{"compound": "Li2Ag2SeTe", "space_group": "P-6m2", "method": "N12", "atomic volume [Å3/atom]": 21}
{"compound": "LaNiCuZn", "space_group": "R3m", "method": "r2SCAN", "resistivity–mean free path product in the basal plane [10⁻¹⁶ Ω m²]": 9.634, "out-of-plane (c-axis) ρλ product [10⁻¹⁶ Ω m²]": 18.42}
{"compound": "CdSiS3", "space_group": "R-3", "method": "evGW0@r2SCAN", "calculated Eg [eV]": 2.5}
{"compound": "HgMgC4N4S4", "space_group": "I-4", "method": "PBEsol", "stiffness matrix element C13 [GPa]": 3.40, "stiffness matrix element C33 [GPa]": 2.80, "stiffness matrix element C44 [GPa]": 3.76, "Poisson's ratio (Voigt–Reuss–Hill average)": 0.234, "longitudinal wave speed cL in a polycrystal [km/s]": 1.845, "transverse sound velocity vt of the polycrystalline aggregate [km/s]": 1.087}
{"compound": "ordered Sn0.4Si0.6", "space_group": "Cm", "method": "HSE06", "atomic volume [Å3/atom]": 25}
{"compound": "Hf2NbSe2Te4", "space_group": "P3m1", "method": "rVV10", "atomic volume [Å3/atom]": 28}
{"compound": "RbNaCdF6", "space_group": "P312", "system": "+1.5% [11-20]/[0001] shear strain", "method": "r2SCAN", "average nearest-neighbor distance [Å]": 2.159, "maximum first-shell bond length around fluorine [Å]": 2.287}
{"compound": "ordered AlP0.25As0.75", "space_group": "P-4m2", "method": "r2SCAN", "lowest zone-center optical phonon frequency (negative if imaginary) [cm-1]": 90.27, "lattice thermal conductivity (κxx + κyy + κzz)/3 at 300 K [W/m-K]": 59.97, "phonon thermal conductivity perpendicular to the c-axis at 300 K [W/m-K]": 64.93, "lattice thermal conductivity in the c direction at 300 K [W/m-K]": 50.06, "directionally averaged lattice thermal conductivity at 300 K without isotope scattering [W/m-K]": 59.97}
{"compound": "discandium carbide (Sc2C)", "space_group": "P-3m1", "system": "(0001) biaxial strain, ε = +0.5%", "method": "r2SCAN", "calculated Eg [eV]": 0.0}
{"compound": "ordered PbSe0.25Te0.75", "space_group": "P4/mmm", "system": "(110) biaxial strain, ε = +1.5%", "method": "r2SCAN+rVV10", "energy difference ΔE with respect to the unstrained lattice [meV per atom]": 5.658, "average in-plane stress (σxx + σyy)/2 (tensile > 0) [GPa]": 1.809}
{"compound": "InTaO4", "space_group": "Cmmm", "method": "PBEsol", "Hill shear modulus [GPa]": 79.70, "Hill-averaged Young's modulus [GPa]": 209.7, "Poisson's ratio (Voigt–Reuss–Hill average)": 0.316, "longitudinal wave speed cL in a polycrystal [km/s]": 6.066, "transverse sound velocity vt of the polycrystalline aggregate [km/s]": 3.148}
{"compound": "Y2InBiO7", "space_group": "Ama2", "method": "PBEsol", "remark": "doubtful: the cell and its end members may not have kept one structure", "Y3BiO7–In3BiO7 mixing energy (Cmcm endmembers as reference) [meV per atom]": -11.53}